Within AM05, BeCo2O3 in Imm2 (-3% biaxial strain in the (001) plane) is found to have a max. atomic spin moment ms of 2.126 μB.
MnCrCs2F10 in Pmc2_1, orthorhombic was studied in PBE+U, where its max. atomic spin moment ms equals 2.950 μB.